First-principles data

According to r2SCAN with HSE06 band edges, the point defect V_P in PtSi₃P₂ in P1 (1a (0.94, 0.56, 0.6)) has a transition level above valence band (+1/0) of 0.32 eV, a transition level below conduction band (+1/0) of 0.70 eV, a transition level above valence band (0/-1) of 0.56 eV and a transition level below conduction band (0/-1) of 0.46 eV.